First-principles data

With HSE06+D3, we obtain for KTP-type thallium titanyl phosphate (remark: D3 may have made this false) a theoretical smallest valence-to-conduction band separation at the same k-point of 4.07 eV.

With HSE06+D3, we obtain for rhenium trichloride in R-3m a theoretical smallest valence-to-conduction band separation at the same k-point of 1.56 eV.